Simulation summary

crystal, space group, case, method, remark, result
monoclinic YLu2LaO6, Pm, -, DFT (r2SCAN), doubtful: it includes the strain energy of another functional's geometry, ΔH_f -3.87 eV per atom
orthorhombic ordered W0.75Mo0.25, Cmmm, "(010) facet, 9.0 Å thick", EAM (force field), -, surface energy 2.47 J/m2
BiMgK, -, "(100)-oriented film, roughly 7 angstroms thick, using the ordered phase's crystallographic axes, outermost potassium atoms replaced by mercury", PBE+rVV10L, -, vacuum work function 4.36 eV
trigonal Al5GaSb6, P3m1, -, DFT (r2SCAN), -, cell length a 4.369 Å; unit cell dimension c 21.38 Å
BaAg2HfO4, C2/m, "(010) surface, 8.5 Å film", DFT-PBEsol, -, EA 2.61 eV
orthorhombic WTa4C5, Immm, "(010) facet, 6.6 Å thick", PET-OMat-S (machine-learned potential), -, surface energy 1.04 J/m2
CsCl-type RuSi, Pm-3m, "(110) surface, 8.3 Å film", DFT-PBEsol, -, vacuum work function 4.99 eV
orthorhombic IrRuGe2, Pmn2_1, "(010) facet, 5.9 Å thick", DFT-PBEsol, -, surface energy 2.48 J/m2